DFT results

We ran r2SCAN+rVV10 on a rearranged configuration of F-bearing a-SiO₂ after HF adsorption at 0.7 molecules/nm² (1.45 nm² supercell) (remark: a rebuilt layer, which a real surface needn't reach; one patch of a glass that a learned potential made) and found that its mean Bader charge before the modification (surface Si bonded to 1 F of the added atoms) is 3.37 e, its mean Bader charge after the modification (surface Si bonded to 1 F of the added atoms) is 3.38 e, its mean length of the intact back bonds to O before the modification (surface Si bonded to 1 F of the added atoms) is 1.622 Å and its mean length of the intact back bonds to O after the modification (surface Si bonded to 1 F of the added atoms) is 1.601 Å. We ran r2SCAN on an O atom (bonded to 2 In, 1 Ga and 1 Zn; to 1 In, 1 Ga and 1 Zn without the defect; 3.80 Å from the defect) at interstitial H (charge -1; as H on metal; nearest metals Zn at 1.6 Å, Zn at 1.8 Å, In at 2.7 Å, Zn at 3.2 Å and Zn at 3.6 Å) in non-crystalline InGaZnO₄ formed by cooling at 270 kelvin per picosecond (remark: such values missed their lab check; a learned potential made the glass; the structure isn't a minimum in HSE06; usually not the lowest form at this charge) and found that its quadrupole coupling C_Q of ¹⁷O is 3.23 MHz and its field-gradient asymmetry η is 0.21.